Formula	Space group	Method	Remark	Result
ilmenite-type manganese titanate	-	HSE06	-	computed least direct gap 3.48 eV
Sc2TiRe3	R-3m	r²SCAN	-	net magnetic moment 0.00 μB per atom
Mg2CoNb2O8	C2/c	r²SCAN	the magnetic order is undecided	net magnetic moment 0.23 μB per atom
SrNb4O10	P1	r²SCAN	-	net magnetic moment 0.00 μB per atom